compound; symmetry; method; remark; top zone-centre optical mode [1/cm]
ordered Na0.5Li0.5SnCl3; R3; r2SCAN; without LO-TO splitting; 274